[optB88-vdW//r2SCAN+rVV10] bare W(110) surface, reaction C2H5S* → C2H5* + S* at a full inhibitor layer of ethanethiol (bound by EtSH → C2H5S* + ½ H2; 6.1 per nm²), 1.48 nm² cell (remark: r2SCAN+rVV10 missed its lab check on layers' densities and losses; other bonds change too): activation energy = 0.65 eV
[HSE06-D3(BJ)//r2SCAN+rVV10] 4H-SiC(11-20) with H on all other sites, reaction SiH3* → SiH2* + H* (decomposition of an adsorbed fragment; the group's H moves to a surface C atom that is bonded to its site) at two bonded surface atoms (Si-SiH3 and bare C), 1.07 nm² cell (remark: r2SCAN+rVV10 missed its lab check on barriers): activation barrier = 1.16 eV, backward reaction barrier = 1.85 eV
[RPBE//r2SCAN+rVV10] bare Cu(111) surface, reaction AlEt3 → AlEt2* + Et* (AlEt3 = triethylaluminium), 0.88 nm² cell (remark: r2SCAN+rVV10 missed its lab check on barriers; crowded by its periodic images): activation energy from the adsorbed state = 0.16 eV, TS energy relative to separated reactants = 0.83 eV
[ωB97M-V//r2SCAN+rVV10] amorphous SiO2 with a methylated surface, used as a model of SiOCH, having 2.8 Si-CH3 and 1.4 OH per square nanometer, reaction BuSH → SBu* + H* (by S-H scission, opening one of the surface's Si-O bonds; BuSH = butanethiol), 1.45 nm² cell (remark: r2SCAN+rVV10 missed its lab check on barriers; one patch of a glass that a learned potential made; the slab may have a lower form): activation energy from the adsorbed state = 1.61 eV, TS energy relative to separated reactants = 0.84 eV
[HSE06-D3(BJ)//r2SCAN+rVV10 with a ωB97M-V cluster correction] dimerized Si0.5Ge0.5(100)-(2×1) with all dimer atoms singly capped by chlorine, etch step (*Ge)2(*GeCl)SiCl + HCl(g) → (*Ge)(*GeCl)SiCl2 + *GeH (HCl breaking the Si-Ge back bond), at the Si that starts bonded to Cl at 2.04, Ge at 2.38, Ge at 2.39 and Ge at 2.46 Å, whose 2.38 Å bond breaks, 1.22 nm² cell (remark: r2SCAN+rVV10 missed its lab check on barriers; one random arrangement of the alloy): activation barrier relative to the adsorbed reactants = 1.88 eV, barrier height relative to the separated reactants = 1.72 eV, ΔE‡_rev = 1.43 eV, Ea,overall (largest value of later-state energy minus earlier-state energy) = 1.88 eV
[RPBE//r2SCAN+rVV10] clean (100)-oriented TiN surface, reaction C6H9* + H2 → hexyne + H* at a full inhibitor layer of 3-hexyne (bound by hexyne → C6H9* + ½ H2; 2.8 per nm²), 1.78 nm² cell (remark: r2SCAN+rVV10 missed its lab check on layers' densities and losses): activation energy from the adsorbed state = 0.49 eV, TS energy relative to separated reactants = 0.54 eV, energy of the adsorbed products relative to the separated reactants = -0.27 eV, energy of the separated products relative to the separated reactants = -1.11 eV, product desorption energy = -0.84 eV
[RPBE//r2SCAN+rVV10] OH- and H-passivated Si(100)-2×1 with one of each per dimer, lined up on opposite sides of the dimer row, reaction O-H* + SiH3(NiPr2) → O-SiH3* + HNiPr2 (first ligand exchange), 1.18 nm² cell (remark: r2SCAN+rVV10 missed its lab check on barriers): energy barrier relative to the adsorbed reactants = 0.39 eV, ETS relative to the separated reactants = 0.77 eV, backward activation energy from the adsorbed product complex = 0.93 eV, overall barrier for reaction and desorption, taken as the largest uphill energy difference from any earlier to any later state = 0.77 eV
[RPBE//r2SCAN+rVV10] fluorinated anatase TiO2(101), with 5.2 terminal F and 5.2 bridging F per nm², etch step *TiF2 + HCl(g) → *TiF2-Cl + H (on 1 F) (HCl splitting its H-Cl bond), 1.16 nm² cell (remark: not checked against measurements): activation barrier relative to the adsorbed reactants = 1.38 eV, barrier height relative to the separated reactants = 1.45 eV, Ea,overall (largest value of later-state energy minus earlier-state energy) = 1.45 eV